{"formula": "intermetallic Y3MgSn2", "sg": "P-4m2", "xc": "DFT-r2SCAN", "D_calc [g/cm3]": 5.29, "energy above the convex hull of competing phases [meV atom⁻¹]": 83, "cohesive energy per atom [eV atom⁻¹]": 4.10, "electronic density of states at the Fermi level N(EF) [per eV per atom]": 0.55}